DFT results

Compound, System, Theory, Result
"Cd–Ir pair (neutral atoms, isolated)", most stable electronic state found, scalar-relativistic r²SCAN, excitation energy from the lowest to the next electron configuration found at 2 Å 0.10 eV; excitation energy from the lowest to the next electron configuration found at 2.2 Å 0.19 eV; excitation energy from the lowest to the next electron configuration found at 2.4 Å 0.20 eV
"Y–Te pair (neutral atoms, isolated)", most stable electronic state found, scalar-relativistic r²SCAN, excitation energy from the lowest to the next electron configuration found at 0.35 Å 0.61 eV; excitation energy from the lowest to the next electron configuration found at 0.4 Å 0.06 eV; excitation energy from the lowest to the next electron configuration found at 0.45 Å 0.46 eV; excitation energy from the lowest to the next electron configuration found at 0.5 Å 0.77 eV; excitation energy from the lowest to the next electron configuration found at 1.1 Å 0.27 eV; excitation energy from the lowest to the next electron configuration found at 1.2 Å 0.58 eV